formula, symmetry, theory, remark, isotropic aggregate V_P [km s⁻¹], polycrystalline shear wave velocity [km s⁻¹], Θ_D (elastic) [K]
WTiSiGe3, "Cm, monoclinic", GGA-PBEsol, -, 6.085, 3.795, 507.0
Zn2Ge2P2SbAs, "P1, triclinic", GGA-PBEsol, -, 5.001, 2.873, 338.0
MgCu2Ga, "Fm-3m, cubic", PET-OMAD-S (machine-learned potential), -, 4.338, 1.937, 272.2
Ta2CrMn2V, "C2/m, monoclinic", GGA-PBEsol, -, 5.505, 2.681, 377.8
CrCu5, "Cmmm, orthorhombic", r²SCAN, not the ground state, 5.030, 2.511, 365.2
Ga3BP3As, "Amm2, orthorhombic", GGA-PBEsol, -, 6.295, 3.725, 465.6
Fr6Te2SeS, P3, GGA-PBEsol, -, 1.899, 1.006, 92.57
La4S2TeSeH4, "C2/m, monoclinic", HSE12, -, 5.005, 3.009, 368.1
SrCaNi2Ag2Si4, "C222, orthorhombic", GGA-PBEsol, -, 5.452, 2.935, 377.7
Lu2PtPd, "Fm-3m, cubic", PET-OMAD-S (machine-learned potential), -, 3.473, 1.648, 205.4
HfTaNi4Si4, "Cmmm, orthorhombic", GGA-PBEsol, -, 5.881, 3.031, 431.0
HfGaSi, "Imma, orthorhombic", GGA-PBEsol, -, 4.198, 1.851, 247.6
K2PdH6, "Fm-3m, cubic", MACE-MPA-0 (machine-learned potential), -, 3.881, 2.031, 271.7
LuIn3C6N12, "R3, rhombohedral", GGA-PBEsol, -, 5.434, 2.680, 368.5
AgInGeTe2S2, C2, GGA-PBEsol, -, 3.063, 1.672, 182.9
Ru4NiRh3P4, "P-43m, cubic", GGA-PBEsol, -, 6.271, 2.922, 411.3
Zn6Se5O, P31m, GGA-PBEsol, -, 4.519, 2.317, 283.9
TiMoSi, Ima2, GGA-PBEsol, -, 7.322, 4.141, 561.7
AgInGa4TeS3Se4, Cm, GGA-PBEsol, -, 3.527, 1.879, 215.2
Sc2Pt4ZnCd, "Cmmm, orthorhombic", GGA-PBEsol, doubtful: it relaxed to a cell whose proportions differ from the given one's by over 8%, 4.489, 2.360, 311.9
LiMgPtBi, F-43m, PET-MAD-S 1.6 (machine-learned potential), -, 3.107, 1.346, 171.4
TiMnIrSn, "F-43m, cubic", MACE-MPA-0 (machine-learned potential), -, 4.279, 2.019, 270.6
HfNb3CN3, "Pm-3m, cubic", PET-OMAD-S (machine-learned potential), -, 7.063, 4.008, 599.8
Cu2Ga2SeSTe2, "C2, monoclinic", HISS, -, 4.340, 2.385, 275.9